Simulation summary

## AgCu2O4 in Imma, -1% biaxial strain in the (010) plane
r²SCAN results
R at 589 nm: 36.29 %
n at 589 nm: 2.813
absorption index k at 589 nm: 1.767
n at 193 nm: 1.681
absorption index k at 193 nm: 1.027

## BaYFeNiO5 in P4mm
r²SCAN results
R at 589 nm: 18.31 %
n at 589 nm: 2.368
absorption index k at 589 nm: 0.502
n at 193 nm: 2.255
absorption index k at 193 nm: 0.749

## Mn3 Ti5 in #123
GGA-PBEsol results
R at 589 nm: 61.17 %
n at 589 nm: 4.617
absorption index k at 589 nm: 4.001
n at 193 nm: 0.626
absorption index k at 193 nm: 2.278

## Au5 Na1 Zn1 in #119
r²SCAN results
R at 589 nm: 66.71 %
n at 589 nm: 2.404
absorption index k at 589 nm: 4.159
n at 193 nm: 1.011
absorption index k at 193 nm: 1.452

## C1 Ru6 Ti2 in #225
mBEEF results
R at 589 nm: 59.96 %
n at 589 nm: 6.017
absorption index k at 589 nm: 3.297
n at 193 nm: 1.380
absorption index k at 193 nm: 2.449

## Au5 Hf3 in #123, lattice fixed to that of Ti3Au5
BEEF-vdW results
R at 589 nm: 48.10 %
n at 589 nm: 3.364
absorption index k at 589 nm: 2.623
n at 193 nm: 1.812
absorption index k at 193 nm: 2.502

## Co4 Fe1 Sn5 in #123, lattice fixed to that of FeCo4Ga5
GGA-PBEsol results
R at 589 nm: 43.67 %
n at 589 nm: 2.673
absorption index k at 589 nm: 2.343
n at 193 nm: 3.446
absorption index k at 193 nm: 1.870

## Co2 Ga2 Ir1 Mn2 Pd1 in #115, under an applied pressure of 2 GPa
r²SCAN results
R at 589 nm: 49.59 %
n at 589 nm: 3.800
absorption index k at 589 nm: 2.667
n at 193 nm: 1.691
absorption index k at 193 nm: 1.990

## Fe1 P1 Ta4 in #124, -2.4% isotropic strain within the (001) plane
GGA-PBEsol results
R at 589 nm: 55.41 %
n at 589 nm: 4.327
absorption index k at 589 nm: 3.231
n at 193 nm: 2.000
absorption index k at 193 nm: 2.429

## Co1 Cu5 Ni2 in #12
GGA-PBEsol results
R at 589 nm: 64.75 %
n at 589 nm: 2.280
absorption index k at 589 nm: 3.888
n at 193 nm: 1.149
absorption index k at 193 nm: 1.873

## Ga1 Mg1 Ni1 O4 in #74
GGA-PBEsol results
R at 589 nm: 20.01 %
n at 589 nm: 2.252
absorption index k at 589 nm: 0.828
n at 193 nm: 1.376
absorption index k at 193 nm: 0.624

## C1 N1 Nb1 Zr1 in #51, biaxially strained by +1% in the (001) plane, cell otherwise fixed
TM results
R at 589 nm: 35.99 %
n at 589 nm: 2.474
absorption index k at 589 nm: 1.842
n at 193 nm: 2.078
absorption index k at 193 nm: 2.197

## SbGaO3 in Pnma, on the lattice of SbInO3
HSE06+BSE results
R at 589 nm: 19.45 %
n at 589 nm: 2.578

## N4 Ta1 Zr4 in #87
r²SCAN results
R at 589 nm: 60.36 %
n at 589 nm: 2.756
absorption index k at 589 nm: 3.702
n at 193 nm: 2.217
absorption index k at 193 nm: 1.488

## Ge1 O6 Pt1 Sr2 in #225
r²SCAN results
R at 589 nm: 18.48 %
n at 589 nm: 2.486
absorption index k at 589 nm: 0.214
n at 193 nm: 1.609
absorption index k at 193 nm: 0.775

## Ni1 Rh2 Ti3 in #123
GGA-PBEsol results
R at 589 nm: 42.88 %
n at 589 nm: 3.223
absorption index k at 589 nm: 2.176
n at 193 nm: 0.849
absorption index k at 193 nm: 2.443